Computed values

[PET-OMAD-S (machine-learned potential)] GaAl3O6(11-20) surface (R-3), 9.7 Å film: specific surface energy = 1.68 J m-2
[PBE] CuCr2S4 (copper thiochromite) (I41/amd), V_Cr^{×} center, 28-atom cell, from the pure elements: formation enthalpy = 3.67 eV